crystal & symmetry & system & theory & remark & surface energy γ [J/m²] \\
\hline
LiCuBeSnS4(112) surface & I-4 & - & r2SCAN & may be polar & 0.7 \\
PbS2(01-11) surface & P-3m1 & - & r2SCAN+rVV10 & - & 0.2 \\
HgAl2S3(0001) surface & P-3m1 & alternative termination & r2SCAN & - & 0.2 \\
Ca4Bi2Se(210) surface & Fd-3m & - & r2SCAN & - & 0.5 \\
Rb2ZnSiH6(10-11) surface & P63mc & - & r2SCAN & - & 0.1 \\
In8Ge6O20(BO4)(PO4) & P1 & (110) surface & r2SCAN & may be polar & 1.1 \\
ScNi & Pnma & (102) surface, no spin & r2SCAN & - & 1.6 \\
PtZn3(001) surface & Cm & - & r2SCAN & - & 1.3 \\
ZrMoN2(10-11) surface & P63/mmc & - & r2SCAN & - & 1.4 \\
RbNaAgSbSe4(001) surface & I-4 & - & r2SCAN+rVV10 & - & 0.3 \\
Ba2TaSbO6(11-20) surface & R3 & - & r2SCAN & - & 0.4 \\
SrZrN2(101) surface & P4/nmm & - & r2SCAN & - & 1.2 \\
Nb6O(110) surface & Fddd & - & PBEsol & - & 2.5 \\
Ba5SrMg2Si4O16(310) surface & C2 & - & r2SCAN & - & 0.9 \\
Ti3Ru6AlSi2(010) surface & Immm & - & r2SCAN & - & 2.5 \\
Na3BiO4 & P2/c & (011) surface & r2SCAN & - & 0.7 \\